{"compound": "one extra La atom in amorphous SiC:H containing 42% H", "system": "charge state +1, averaged over cells", "method": "DD-PBE0 on r2SCAN geometries", "remark": "not checked against measurements; the glass is a bond-switching model; a lower path may be missing", "migration energy barrier to a distance of 10 Å, referenced to the lowest site [eV]": 2.90}
{"compound": "interstitial Ni in amorphous Si3N4", "system": "charge state +1, averaged over cells", "method": "r2SCAN+rVV10 on r2SCAN geometries", "remark": "not checked against measurements; a learned potential made the glass; the guest binds to a flaw of the glass in some cells; a lower path may be missing", "migration energy barrier to a distance of 10 Å, referenced to the lowest site [eV]": 2.44}
{"compound": "interstitial La in amorphous Al2SiO5", "system": "charge state +3, averaged over cells", "method": "DD-PBE0 on r2SCAN geometries", "remark": "not checked against measurements; a learned potential made the glass; a lower path may be missing", "migration energy barrier to a distance of 10 Å, referenced to the lowest site [eV]": 4.27}
{"compound": "extra K atom in borosilicate glass with four B to 15 Si", "system": "charge state +1, averaged over cells", "method": "r2SCAN+rVV10 on r2SCAN geometries", "remark": "not checked against measurements; the glass is a bond-switching model; a lower path may be missing", "migration energy barrier to a distance of 10 Å, referenced to the lowest site [eV]": 0.83}
{"compound": "an extra Al atom in hydrogenated amorphous silicon carbonitride (SiCN:H) with 21% H", "system": "charge 0, mean over cells", "method": "DD-PBE0 on r2SCAN geometries", "remark": "not checked against measurements; the glass is a bond-switching model; the guest binds to a flaw of the glass in some cells; charge or spin leaves the guest in some cells; a lower path may be missing", "migration energy barrier to a distance of 10 Å, referenced to the lowest site [eV]": 5.57}
{"compound": "an extra Cu atom in amorphous ZnSnO3", "system": "charge +1, mean over cells", "method": "HSE06 on r2SCAN geometries", "remark": "not checked against measurements; a learned potential made the glass", "migration energy barrier to a distance of 10 Å, referenced to the lowest site [eV]": 1.53}
{"compound": "additional lanthanum atom in an a-C:H matrix with 36 atomic percent hydrogen", "system": "charge state 0, averaged over cells", "method": "HSE06 on r2SCAN geometries", "remark": "not checked against measurements; the glass is a bond-switching model; a lower path may be missing; charge or spin leaves the guest in some cells", "migration energy barrier to a distance of 10 Å, referenced to the lowest site [eV]": 2.77}
{"compound": "interstitial Cd in amorphous SiO2", "system": "charge state 0, averaged over cells", "method": "r2SCAN+rVV10 on r2SCAN geometries", "remark": "not checked against measurements; a learned potential made the glass", "migration energy barrier to a distance of 10 Å, referenced to the lowest site [eV]": 1.35}
{"compound": "interstitial Na in amorphous SiO2", "system": "charge state +1, averaged over cells", "method": "r2SCAN+rVV10 on r2SCAN geometries", "remark": "the same calculation in r2SCAN missed its lab check; a learned potential made the glass", "migration energy barrier to a distance of 10 Å, referenced to the lowest site [eV]": 0.46}
{"compound": "an extra Co atom in amorphous Si3N4", "system": "charge +1, mean over cells", "method": "DD-PBE0 on r2SCAN geometries", "remark": "not checked against measurements; a learned potential made the glass; the guest binds to a flaw of the glass in some cells; a lower path may be missing", "migration energy barrier to a distance of 10 Å, referenced to the lowest site [eV]": 2.61}
{"compound": "interstitial Cu in a-SiN:H with 20 at.% H", "system": "charge state 0, averaged over cells", "method": "DD-PBE0 on r2SCAN geometries", "remark": "not checked against measurements; the glass is a bond-switching model; charge or spin leaves the guest in some cells; the guest binds to a flaw of the glass in some cells", "migration energy barrier to a distance of 10 Å, referenced to the lowest site [eV]": 1.45}
{"compound": "interstitially incorporated Ru in H-containing amorphous SiBCN (8% H)", "system": "charge state 0, averaged over cells", "method": "r2SCAN", "remark": "not checked against measurements; the glass is a bond-switching model; the guest binds to a flaw of the glass in some cells; a saddle is unconfirmed; may be too low, as a lower state was found; an electronic state is unsure", "migration energy barrier to a distance of 10 Å, referenced to the lowest site [eV]": 4.08}
{"compound": "interstitial Cu in amorphous SrTiO3", "system": "charge state +2, averaged over cells", "method": "r2SCAN", "remark": "not checked against measurements; a learned potential made the glass", "migration energy barrier to a distance of 10 Å, referenced to the lowest site [eV]": 2.11}
{"compound": "additional potassium atom in an a-C:H matrix with 36 atomic percent hydrogen", "system": "charge state 0, averaged over cells", "method": "r2SCAN+rVV10 on r2SCAN geometries", "remark": "not checked against measurements; the glass is a bond-switching model; charge or spin leaves the guest in some cells; an electronic state is unsure", "migration energy barrier to a distance of 10 Å, referenced to the lowest site [eV]": 1.55}
{"compound": "interstitial Mo in amorphous Si4O5N2", "system": "charge state +1, averaged over cells", "method": "r2SCAN", "remark": "not checked against measurements; a learned potential made the glass; a saddle is unconfirmed; an electronic state is unsure", "migration energy barrier to a distance of 10 Å, referenced to the lowest site [eV]": 2.45}
{"compound": "interstitial Co in amorphous InGaZnO4", "system": "charge state +2, averaged over cells", "method": "DD-PBE0 on r2SCAN geometries", "remark": "not checked against measurements; a learned potential made the glass; an electronic state is unsure", "migration energy barrier to a distance of 10 Å, referenced to the lowest site [eV]": 2.23}
{"compound": "interstitially incorporated In in H-containing amorphous SiOCN (11% H)", "system": "charge state +1, averaged over cells", "method": "DD-PBE0 on r2SCAN geometries", "remark": "not checked against measurements; the glass is a bond-switching model", "migration energy barrier to a distance of 10 Å, referenced to the lowest site [eV]": 1.31}
{"compound": "interstitial Ga in amorphous Si4O5N2", "system": "charge state 0, averaged over cells", "method": "r2SCAN", "remark": "not checked against measurements; a learned potential made the glass; charge or spin leaves the guest in some cells; a lower path may be missing", "migration energy barrier to a distance of 10 Å, referenced to the lowest site [eV]": 3.04}
{"compound": "an extra Ca atom in amorphous Si3N4", "system": "charge 0, mean over cells", "method": "PBEsol on r2SCAN geometries", "remark": "not checked against measurements; a learned potential made the glass; the guest binds to a flaw of the glass in some cells; a lower path may be missing", "migration energy barrier to a distance of 10 Å, referenced to the lowest site [eV]": 4.72}
{"compound": "an extra Sn atom in amorphous Si3N4", "system": "charge 0, mean over cells", "method": "r2SCAN", "remark": "not checked against measurements; a learned potential made the glass; the guest binds to a flaw of the glass in some cells; may be too low, as a lower state was found; an electronic state is unsure; a lower path may be missing", "migration energy barrier to a distance of 10 Å, referenced to the lowest site [eV]": 6.03}
{"compound": "interstitial Ru in amorphous Si3N4", "system": "charge state +1, averaged over cells", "method": "r2SCAN+rVV10 on r2SCAN geometries", "remark": "not checked against measurements; a learned potential made the glass; the guest binds to a flaw of the glass in some cells; a lower path may be missing", "migration energy barrier to a distance of 10 Å, referenced to the lowest site [eV]": 3.81}
{"compound": "an extra Ir atom in amorphous Si3N4", "system": "charge 0, mean over cells", "method": "PBEsol on r2SCAN geometries", "remark": "not checked against measurements; a learned potential made the glass; the guest binds to a flaw of the glass in some cells", "migration energy barrier to a distance of 10 Å, referenced to the lowest site [eV]": 3.53}
{"compound": "one extra Al atom in amorphous SiC:H containing 42% H", "system": "charge state +1, averaged over cells", "method": "PBEsol on r2SCAN geometries", "remark": "not checked against measurements; the glass is a bond-switching model; a lower path may be missing", "migration energy barrier to a distance of 10 Å, referenced to the lowest site [eV]": 2.53}
{"compound": "an extra K atom in porous organosilicate glass (SiCOH) with two methyl groups to three Si", "system": "charge +1, mean over cells", "method": "r2SCAN", "remark": "not checked against measurements; the glass is a bond-switching model", "migration energy barrier to a distance of 10 Å, referenced to the lowest site [eV]": 0.53}